Calculated properties

Crystal, Case, Theory, Remark, Result
"Si(100)-(2×1), with one F on each dimer atom", "etch step (*Si)SiF3 + H2O(g) → *SiH + SiF3(OH)(g) (H2O breaking the last Si-Si back bond; once the site has reacted with 2 F2), 1.18 nm² cell", HSE06-D3(BJ)//r2SCAN+rVV10 with a ωB97M-V cluster correction, r2SCAN+rVV10 missed its lab check on barriers; a higher saddle may lie on the way; the saddle covers only a later part of the step, "ΔE‡ relative to the adsorbed reactants 0.65 eV; energy of the transition state with respect to the infinitely separated reactants 0.32 eV; max(E_later − E_earlier) over all pairs of states on the reaction pathway, desorption included 0.65 eV"
α-cristobalite SiO2(101) with 4.9 single silanols per nm², "reaction O-BCl2* + H → O-BCl* + HCl (ligand's removal by a hydrogen atom; following O-H* + BCl3 → O-BCl2* + HCl; the grafted B is bonded to one O of the surface), 1.63 nm² cell", RPBE//r2SCAN+rVV10, not checked against measurements, "forward reaction barrier from the adsorbed state 0.66 eV; ETS − E(separated reactants) 0.73 eV; energy barrier of the reverse surface reaction, from adsorbed products 0.51 eV; max(Ej − Ei) over all states i and later states j of the reaction path, including the desorbed state 0.73 eV"